Calculated properties

Cu2O(100) with 5.6 bridging OH per 100 Å² (model for the native oxide on copper), reaction [C4H12NSi]* + Ru(tmm)(CO)3 → [C4H12NSi]Ru(tmm)(CO)2* + CO (Ru(tmm)(CO)3 = tricarbonyl(trimethylenemethane)ruthenium) at a full inhibitor layer of bis(dimethylamino)dimethylsilane (bound by SiMe2(NMe2)2 + H* → SiC4H12N* + C2H7N; 1.4 per nm²), less one molecule per cell,, 1.43 nm² cell, gas at 10 Pa | transition-state theory on optB88-vdW//r2SCAN+rVV10 (remark: not checked against measurements; an unconfirmed saddle; with estimated vibrations) | log10 of the forward rate constant from the adsorbed state (s⁻¹) at 250 °C -7.7
Na3AgIn2 in Fd-3m, r2SCAN structure | DFT (r2SCAN) | specific Sharvin conductance, (001) plane 0.225 ×10¹⁵ S/m² | specific Sharvin conductance, (110) plane 0.226 ×10¹⁵ S/m² | specific Sharvin conductance, (111) plane 0.219 ×10¹⁵ S/m²
isolated system of one neutral magnesium atom and one neutral niobium atom, lowest electronic state found, relative to the separate atoms | scalar-relativistic ωB97M-V (remark: not checked against measurements) | interaction energy at a separation of 1.1 Å 66.19 eV | interaction energy at a separation of 1.2 Å 44.50 eV | interaction energy at a separation of 1.3 Å 29.96 eV | interaction energy at a separation of 1.4 Å 20.35 eV | interaction energy at a separation of 1.5 Å 14.03 eV | interaction energy at a separation of 1.6 Å 9.930 eV
OH-terminated m-HfO2(-111) (terminal OH: 2.3 nm⁻², bridging OH: 2.3 nm⁻²), surface Hf atom (bonded to 6 O, and to C of the adsorbate; 1.9 Å below the adsorbate-free surface's top heavy atom) beside intact adsorbed GaEt3, coverage 0.76 per nm² | r2SCAN+rVV10 | min. Hf-O bond distance 2.01 angstrom | maximum Hf–O bond length 2.24 angstrom | interatomic distance of the Hf-C bond (substrate to adsorbate) 2.90 angstrom
silicon(IV) oxide (SiO2), primary Si recoil, α-quartz structure, bonded to 4 O, 180-atom cell at 0 K, kicked along [-0.76 1 -0.24 0.7], 9° from pointing at a bonded neighbour, on a line that passes 0.2 Å from the O atom 1.6 Å ahead | r2SCAN molecular dynamics (remark: this method missed its lab check in oxides; from the kinematics of one head-on collision with a free atom) | lowest H ion impact energy that can deliver the threshold recoil for any residual damage 212 eV | lowest He ion impact energy that can deliver the threshold recoil for any residual damage 65.0 eV | lowest B ion impact energy that can deliver the threshold recoil for any residual damage 35.4 eV | lowest F ion impact energy that can deliver the threshold recoil for any residual damage 29.5 eV | lowest Ar ion impact energy that can deliver the threshold recoil for any residual damage 29.3 eV | lowest As ion impact energy that can deliver the threshold recoil for any residual damage 35.8 eV
diamond cubic Si in Fd-3m, interstitial Sc, charge +1, spin 1, about C3v symmetry, nucleus: Si with 4 Si at 2.35 to 2.36 Å, 4.53 Å from the atom with the most spin, mean of 6 alike | hybrid DFT (HSE06) (remark: the ground state is unsure; the isotropic part lacks core polarization) | weakest principal silicon-29 hyperfine coupling -12.1 MHz | intermediate-magnitude principal value of the ²⁹Si hyperfine tensor -12.2 MHz | ²⁹Si principal hyperfine coupling constant of largest magnitude -12.7 MHz
single Ti-for-Ru substitution 2.1 Å under the mixed Al–Ru termination of RuAl(110) | rev-vdW-DF2 | z(Ti) − z(top atoms of clean surface) -1.75 angstrom | distance of Ti from the ideal lattice position 0.37 angstrom | distance from the titanium atom to its nearest ruthenium neighbor 2.43 angstrom | distance from the titanium atom to its nearest aluminum neighbor 2.72 angstrom | Ti Bader charge 1.11 e | maximum host-atom displacement 0.46 angstrom
Ir-site Ti at the [1-10] symmetric tilt Σ3 (111) grain boundary in CsCl-type IrAl, substituting on the most compressed Ir site, one solute atom per 0.62 nm² | DFT (r2SCAN) (remark: not checked against measurements) | E_seg vs. substitutional solute in bulk IrAl (E_seg < 0: segregation favored) -0.95 eV
4H-carborundum, B_{C}-O_{C} complex, in its lowest form at each charge | DFT (r2SCAN) (remark: not checked against measurements) | P_min (q = -1, EF at VBM), lowest principal value of the elastic dipole tensor Pij (P > 0 for expansion) -4.9 eV | intermediate principal value of the elastic dipole tensor (positive = expansive) for charge state -1, Fermi level at the VBM 12.2 eV | P_max(q = -1, EF = E_VBM), largest eigenvalue of the elastic dipole tensor (positive = expansion) 26.0 eV
a 5-atom Rh cluster on TiN(111), with a full layer of O in the places of the next N, unreacted with the surface | r2SCAN+rVV10 (remark: this method missed its lab check; rests on an intact structure that is metastable against reacting with the surface; an idealized termination) | energy of the heaped or upright form less the flat-lying form -1.04 eV
isolated system of one neutral hydrogen atom and one neutral osmium atom, lowest electronic state found, relative to the separate atoms | scalar-relativistic ωB97M-V (remark: not checked against measurements; lacks spin-orbit coupling, which matters here) | interaction energy at a separation of 1 Å 6.141 eV | interaction energy at a separation of 1.1 Å 2.204 eV | interaction energy at a separation of 1.2 Å -0.191 eV | interaction energy at a separation of 1.3 Å -1.594 eV
amorphous gallium zinc oxide (Ga:Zn = 1:1 in atomic ratio) with interstitial chlorine, at a site where it rests at charge -1 as a chloride ion, with Cl bonded to Zn at 2.19 Å, Zn at 2.84 Å, Fermi level at the conduction band minimum, against ½Cl2 | HISS (remark: a learned potential made the glass; not checked against measurements; one site in one model; includes a lasting rearrangement of the glass) | E_f (q = -1) -2.47 eV
perovskite superlattice with SrTiO3 and LaAlO3 layered parallel to the (110) plane, 1 and 1 cation planes in turn, stress-free, space group Pmma, pseudocubic axes a ≤ b, single domain at 0 K and fixed strain | DFT-LDA (remark: the same calculation in r2SCAN+rVV10 missed its lab check; its symmetry isn't settled; omits the quantum motion that keeps real SrTiO3 non-polar) | smallest eigenvalue of the static dielectric tensor 24.0 | middle principal value of the diagonalised static permittivity tensor 45.1 | static dielectric constant κ along the highest-permittivity principal axis 48.1
gas-phase electron-impact dissociative ionization e + HfOI2 → HfI2⁺ + O + 2e | r2SCAN-D4//ωB97X-D3(BJ) (remark: not checked against measurements) | thermodynamic energy threshold E_thr at 0 K 14.73 eV
amorphous In-Ga-Zn oxide (In:Ga:Zn = 3:1:2), Ga atom (bonded to 4 O; 3.08 Å from the defect) at interstitial H (charge +1; as a hydroxyl; nearest metals In at 2.6 Å, In at 2.7 Å, Ga at 2.9 Å, In at 3.0 Å and Ga at 3.1 Å) | DFT (r2SCAN) (remark: not checked against measurements; a learned potential made the glass; without the cell's charged background, about 0.2 eV higher per unit of positive charge; with the core hole its sign may differ) | initial-state Ga 1s core-level binding energy shift relative to the Ga average in the defect-free film 0.47 eV | change in the atom's initial-state Ga 1s binding energy on introducing the defect 0.11 eV
CaZrO3 crystallized in a perovskite lattice, (111) film at -2% biaxial strain, space group P21/c | DFT-LDA (remark: not checked against measurements) | strain energy referenced to the fully relaxed, stress-free cell 35.5 meV per formula unit | ½(σ11 + σ22) in the film plane (positive when tensile) -4.8 GPa